Simulation summary

Task: estimate the a photovoltaic cell's simulation (drift-diffusion from r²SCAN and HSE06, with an input set by hand) result for LiBaMgSbTe [No. 62] (light: 638, lifetime: 1, gap: HSE06, bands: semilocal, shift: 0.44) (remark: with an input set by hand).
Answer: power conversion efficiency under 638 nm laser illumination 0.40 %, Voc under 638 nm laser irradiation 1.01 V, short-circuit current per unit incident power under 638 nm laser illumination 10 mA/W and FF under 638 nm laser irradiation 46 %